Computed values

## silver pyrosilicate in P2/c, no. 13, uniaxial strain ε = +3% along [010]
mTASK results
onset of strong absorption (10 per μm): 2.694 eV
reflectance at 589 nm: 15.07 %
refractive index at 589 nm: 2.257
extinction coefficient at 589 nm: 0.150
refractive index at 193 nm: 1.885
extinction coefficient at 193 nm: 0.603

## AlB2InN4 in P3m1, no. 156
HSE06 results
onset of strong absorption (10 per μm): 4.391 eV
reflectance at 589 nm: 16.44 %
refractive index at 589 nm: 2.361
extinction coefficient at 589 nm: 0.070
refractive index at 193 nm: 2.532
extinction coefficient at 193 nm: 0.490

## bismuth trifluoride in P63/mmc, no. 194, at p = 2.5 GPa
r2SCANh results
onset of strong absorption (10 per μm): 6.763 eV
reflectance at 589 nm: 9.198 %
refractive index at 589 nm: 1.871
extinction coefficient at 589 nm: 0.000
refractive index at 193 nm: 2.545
extinction coefficient at 193 nm: 0.000
experimental value: BiF3 (phase not stated) at ambient pressure: refractive index 1.74 (at 589 nm)

## AuBi2CuO2S2 in P-4m2, no. 115, in the unit cell of AgCuBi2O2S2
N12-SX results
onset of strong absorption (10 per μm): 2.081 eV
reflectance at 589 nm: 35.17 %
refractive index at 589 nm: 3.840
extinction coefficient at 589 nm: 0.516
refractive index at 193 nm: 2.475
extinction coefficient at 193 nm: 2.165

## Al3InSe4 in P63mc, no. 186
r2SCAN+D3(BJ) results
onset of strong absorption (10 per μm): 3.025 eV
reflectance at 589 nm: 23.47 %
refractive index at 589 nm: 2.879
extinction coefficient at 589 nm: 0.006
refractive index at 193 nm: 1.905
extinction coefficient at 193 nm: 2.475

## AsB4BiSb2 in Amm2, no. 38, under biaxial strain of +1.6% in the (001) plane
LAK results
onset of strong absorption (10 per μm): 2.814 eV
reflectance at 589 nm: 32.17 %
refractive index at 589 nm: 3.620
extinction coefficient at 589 nm: 0.071
refractive index at 193 nm: 2.086
extinction coefficient at 193 nm: 3.110

## BrN3Pb in P21/m, no. 11, in the unit cell of PbN3Cl
evGW0@PBEsol results
onset of strong absorption (10 per μm): 4.267 eV
reflectance at 589 nm: 17.40 %
refractive index at 589 nm: 2.431
extinction coefficient at 589 nm: 0.000
refractive index at 193 nm: 2.256
extinction coefficient at 193 nm: 1.624

## anatase (titanium dioxide)
PBEsol results
onset of strong absorption (10 per μm): 3.065 eV
refractive index at 589 nm: 2.779
extinction coefficient at 589 nm: 0.000
refractive index at 193 nm: 2.265
experimental value: refractive index 2.55 (anatase, in air)

## cubic F6KRb2Y
BEEF-vdW results
onset of strong absorption (10 per μm): 7.988 eV
reflectance at 589 nm: 3.350 %
refractive index at 589 nm: 1.448
extinction coefficient at 589 nm: 0.000
refractive index at 193 nm: 1.631
extinction coefficient at 193 nm: 0.018

## Al2As3Ga2N in P-4m2, no. 115
HSE06 results
onset of strong absorption (10 per μm): 2.254 eV
reflectance at 589 nm: 29.96 %
refractive index at 589 nm: 3.379
extinction coefficient at 589 nm: 0.347
refractive index at 193 nm: 2.010
extinction coefficient at 193 nm: 2.954

## Cs3FH2 in Immm, no. 71
evGW0@r2SCAN results
onset of strong absorption (10 per μm): 5.759 eV
reflectance at 589 nm: 4.914 %
refractive index at 589 nm: 1.570
extinction coefficient at 589 nm: 0.000
refractive index at 193 nm: 1.889
extinction coefficient at 193 nm: 0.292

## InN8ScY6 in P2/m, no. 10
PBEsol results
onset of strong absorption (10 per μm): 1.331 eV
reflectance at 589 nm: 28.76 %
refractive index at 589 nm: 3.054
extinction coefficient at 589 nm: 0.845
refractive index at 193 nm: 2.440
extinction coefficient at 193 nm: 1.541

## As4Co3IrTi4 in P-43m, no. 215
mBJ results
onset of strong absorption (10 per μm): 1.963 eV
reflectance at 589 nm: 55.73 %
refractive index at 589 nm: 6.676
extinction coefficient at 589 nm: 1.183
refractive index at 193 nm: 1.714
extinction coefficient at 193 nm: 2.328

## AcBa2I2LaO4 in Amm2, no. 38
HSE06 results
onset of strong absorption (10 per μm): 5.471 eV
reflectance at 589 nm: 10.85 %
refractive index at 589 nm: 1.982
extinction coefficient at 589 nm: 0.000
refractive index at 193 nm: 2.777
extinction coefficient at 193 nm: 0.850

## CdLi4N2 in C2/m, no. 12, (0001) in-plane biaxial strain of +2.4%, no out-of-plane cell relaxation
MN15-L results
onset of strong absorption (10 per μm): 2.184 eV
reflectance at 589 nm: 29.20 %
refractive index at 589 nm: 3.306
refractive index at 193 nm: 1.406
extinction coefficient at 193 nm: 1.126

## MgCd2Zn2O5 in I-4m2, +0.8% biaxial strain in the (001) plane
r2SCAN results
onset of strong absorption (10 per μm): 2.617 eV
reflectance at 589 nm: 12.95 %
refractive index at 589 nm: 2.040
extinction coefficient at 589 nm: 0.363
refractive index at 193 nm: 1.915
extinction coefficient at 193 nm: 0.561